Calculated properties

InGaZnO4 (P2/m), vacancy of O next to a vacancy of O, with its cations ordered, on the O site with 2 Ga + 2 Zn neighbours at a mean 1.99 Å and the O site with 2 Ga + 2 Zn neighbours at a mean 1.99 Å, net spin 1 μB at charge +1 and 0 μB at charge 0, in a metastable form at charge +1 by DFT-r2SCAN (remark: one charge is never the lowest (negative U); this method missed its lab check) → (+/0) donor level above the valence band 1.28 eV, (+/0) donor level below the conduction band 0.51 eV
Ru(acac)2(CO)2 adsorbed on Ru(0001) precovered with 13.2 Al per nm², 1.59 nm² cell, acac: acetylacetonate by RPBE//rev-vdW-DF2 (remark: the same calculation in rev-vdW-DF2 missed its lab check on clean surfaces; the surface itself rearranges; the search may have missed a lower arrangement of the layer) → adsorbate binding energy (negative = attractive) 0.01 eV, ΔΔE_ads vs. clean surface (positive = weaker binding) -0.51 eV
the reaction W((CH3)3CN)2(N(CH3)2)2* → W((CH3)3CN)2(N(CH3)2)* + N(CH3)2* on Si-terminated tetragonal WSi2(112) by harmonic transition-state theory on optB88-vdW//rev-vdW-DF2 (remark: the same calculation in rev-vdW-DF2 missed its lab check on barriers) → log10 k_fwd (s⁻¹) at 200 °C 7.5, log10 k_fwd (s⁻¹) at 300 °C 8.5, log10 k_fwd (s⁻¹) at 400 °C 9.3, base-10 logarithm of the per-site reverse rate constant in s⁻¹ at 300 °C and unit coverages -5.4, log₁₀ of the surface reaction probability per collision from the gas phase at 300 °C 0.0
the reaction MoO2Cl2* + Si* → MoO2Cl* + SiCl* on Mo(110) by RPBE//rev-vdW-DF2 (remark: this method puts whole depositions too far uphill) → energy change of the surface reaction, each species adsorbed on its own 0.01 eV
N DB with three Ga back bonds near the Al2O3/(0001) GaN interface, 1.1 Å into the GaN from interface 2, the N face, (000-1), of GaN against Al2O3, total charge +1, reaction: among the atoms of N-H + H on an anion, a step that breaks N-H and O-H and forms N-H, Al-O and O-H by HSE06 + transition-state theory with a kT/h prefactor (remark: one path at one site in one model; a more direct path may be much lower; not checked against measurements) → log10 of the reverse-reaction rate per second with zero-point vibrational energy correction, 125 °C -8.2, log10 of the reverse-reaction rate per second with zero-point vibrational energy correction, 400 °C 0.6
H-covered Si(001)-2×1 with rebonded SB steps, reaction BCl3(g) + H* → BCl2* + HCl(g) (exchange with a surface group; the two bonds swap partners) at a surface Si atom that is rebonded to a step, slab model with a 4.73 nm² lateral cell by ωB97M-V//r2SCAN+rVV10 (remark: not checked against measurements) → ΔE‡ (from the adsorbed state) 1.72 eV, apparent activation energy (TS relative to the separated reactants) 1.35 eV, activation energy of the reverse reaction starting from the adsorbed products 0.98 eV, overall energy barrier including desorption (largest rise from any state to a later one) 1.72 eV
low-cristobalite SiO2(101) with 4.9 single silanol groups per square nanometre, reaction O-SiH2I* + H2O + H2O → O-SiH2(OH)* + HI + H2O (co-reactant's ligand exchange; following O-H* + SiH2I2 → O-SiH2I* + HI; the grafted Si is bonded to one O of the surface), slab model with a 1.63 nm² lateral cell by transition-state theory on ωB97M-V//r2SCAN+rVV10 (remark: r2SCAN+rVV10 missed its lab check on barriers; a higher saddle may lie on the way; the products lie above the transition state) → base-10 logarithm of the rate constant (s⁻¹) at 100 °C, with an intermediate as the initial state 6.8, base-10 logarithm of the rate constant (s⁻¹) at 200 °C, with an intermediate as the initial state 8.4, base-10 logarithm of the rate constant (s⁻¹) at 300 °C, with an intermediate as the initial state 9.4, base-10 logarithm of the rate constant (s⁻¹) at 400 °C, with an intermediate as the initial state 10.1
a free-standing (10-10) film of 6 cation layers cut from wurtzite (P63mc) ZnO, 2×1 cell, with 1 H2O taken up on each face per 34 Å² cell by one-shot HSE06 on r2SCAN+rVV10 orbitals and geometries (remark: this method missed its lab check; sensitive to the arrangement of H; the k-mesh can miss a band edge) → bulk-referenced ionization potential (average of the two surfaces) 6.96 eV
single W atom on Se-deficient freestanding monolayer 1T-HfSe2, one Se atom removed from the top surface by rev-vdW-DF2 on r2SCAN+rVV10 geometries (remark: the same calculation in r2SCAN+rVV10 missed its lab check; may not be converged) → saddle-point energy for passing through, measured from the free-atom limit -3.59 eV, transition-state energy for passing through the sheet, relative to an adatom on the pristine sheet 1.33 eV
*AlFI → *AlF + *I on Al3Ta(110) (Al-terminated) by RPBE//rev-vdW-DF2 (remark: the saddle has no imaginary mode on a rigid slab) → barrier height from the adsorbed reactant to the transition state 0.53 eV
SiO2 on the polar faces of 4H-SiC (model 2), C atom (bonded to 3 Si at 1.78 to 1.79 Å; 0.0 Å from the defect's centre; 0.8 Å into the 4H-SiC from the interface at the C face (000-1) of 4H-SiC) at a C dangling bond (backed by three Si) (charge -1; 0.8 Å into the 4H-SiC from the interface at the C face (000-1) of 4H-SiC) in a stack by HSE06 ΔSCF (remark: atoms' shifts narrowly missed their lab check; one small model of the interface) → ΔBE (C 1s, same atom, with defect minus without) -2.45 eV
heavily doped Ge (Fd-3m) with Sb substituting for 1.85% of the host atoms (8.1×10²⁰ cm⁻³), periodic charge-neutral doping, pristine r2SCAN lattice constants, SOC not included, using the L-valley conduction band edge by HSE06 on r2SCAN geometries (remark: this method missed its lab check; the sampled k-points may miss some valleys) → Fermi energy measured from the top of the valence band 1.151 eV, doping-induced increase in optical bandgap 0.473 eV, electron conductivity effective mass 0.175 m_e, Drude plasma frequency 2.52 eV
clean Ir(111), I atom (bonded to 3 Ir of the surface) of reacted HfI4 (split into HfI3 (on Ir) and I (on Ir)), adsorbed at a surface density of 0.98 × 10¹⁴ per cm² by PBEsol ΔSCF on r2SCAN+rVV10 geometries (remark: its lab check passed, but had no case like this; other products may be lower) → I 3d5/2 core-electron binding energy (CEBE) from EF on a scale anchored to one measured line 619.88 eV
splitting of the silicon model compound SiH2(SiH3)-SiH3 at the Si-Si bond by the H2F3⁻ anion in water, plus 3 explicit H2O, etchant conc. 1 M, proceeding associatively by r2SCAN-D4/SMD//B3LYP-D4 (remark: this method missed its lab check; the change with temperature is unreliable) → log10 of the Eyring rate constant per bond (s⁻¹) at 80 °C and 1 M etchant -2.9
gaseous Hf(NMe2)4, name: tetrakis(dimethylamido)hafnium (TDMAH) by B2GP-PLYP-D3(BJ)//ωB97X-D3(BJ) (remark: not checked against measurements; the ion is at best metastable) → adiabatic electron affinity Eea -0.73 eV, vertical electron detachment energy of the anion 0.36 eV
one Bi atom on free-standing pristine graphene by rev-vdW-DF2 on r2SCAN+rVV10 geometries (remark: not checked against measurements) → cross-layer diffusion barrier starting at the landing site 13.14 eV